rev-vdW-DF2//r2SCAN+rVV10 run on rearranged form of bare C54-TiSi2(001), after adsorbing 5.1 I per nm², reaction 1/2 I2(g) → I(surface), 1.57 nm² cell (remark: not checked against measurements; a rebuilt layer, which a real surface needn't reach) finished: mean reaction energy between zero coverage and this coverage = -2.03 eV, average reaction energy from 3.8 per nm² to this coverage = -2.18 eV
r2SCAN+rVV10 run on 0.9 HF nm⁻² on initially bare 4H-SiC(11-20), reaction HF(g) → HF(surface, split or whole), 1.07 nm² cell (remark: this method missed its lab check on metals) finished: mean reaction energy between zero coverage and this coverage = -3.94 eV
r2SCAN+rVV10 run on rearranged form of fluorinated α-Al2O3(1-102), with terminal F and bridging F, after replacing 4.9 O per nm² by 2 F each, reaction O(surface) + F2(g) → 2 F(surface) + 1/2 O2(g), 1.22 nm² cell (remark: not checked against measurements; a rebuilt layer, which a real surface needn't reach) finished: mean reaction energy between zero coverage and this coverage = -4.92 eV
r2SCAN+rVV10 run on GaN(10-10), with one NH2 on each top Ga and one H on each top N, after replacing 1.0 NH2 per nm² by Cl, reaction NH2(surface) + 1/2 Cl2(g) → Cl(surface) + 1/2 N2(g) + H2(g), 0.99 nm² cell (remark: not checked against measurements) finished: mean reaction energy between zero coverage and this coverage = -1.12 eV
RPBE//r2SCAN+rVV10 run on diamond(111), with one H on each top C atom, after adsorbing 1.1 O per nm², reaction O(g) → O(surface), 0.88 nm² cell (remark: r2SCAN+rVV10 missed its lab check on metals) finished: mean reaction energy between zero coverage and this coverage = -4.10 eV
HSE06//r2SCAN+rVV10 run on initially adsorbate-free Si(111)-(2×2) with adatoms and rest atoms, bearing 2.0 adsorbed HF per nm², reaction HF(g) → HF(surface, split or whole), 1.53 nm² cell (remark: r2SCAN+rVV10 missed its lab check on metals; a rebuilt layer, which a real surface needn't reach) finished: mean reaction energy between zero coverage and this coverage = -3.19 eV, average reaction energy from 0.7 per nm² to this coverage = -3.21 eV
HSE06//r2SCAN+rVV10 run on Cl adsorbed on clean In0.5Ga0.5As(110), coverage 16.5 nm⁻², reaction 1/2 Cl2(g) → Cl(surface), 1.46 nm² cell (remark: r2SCAN+rVV10 missed its lab check on metals; a rebuilt layer, which a real surface needn't reach; the alloy is an ordered stand-in) finished: mean reaction energy between zero coverage and this coverage = -1.33 eV, average reaction energy from 12.3 per nm² to this coverage = -0.98 eV
(RPA+rSE)@PBEsol//r2SCAN+rVV10 run on initially bare, fully dehydroxylated (siloxane-bridged) α-quartz SiO2(0001) after loss of 2.8 O/nm² and uptake of 2 Cl per O lost, reaction O(surface) + 2 HCl(g) → 2 Cl(surface) + H2O(g), 1.44 nm² cell (remark: not checked against measurements; a rebuilt layer, which a real surface needn't reach) finished: mean reaction energy between zero coverage and this coverage = -0.21 eV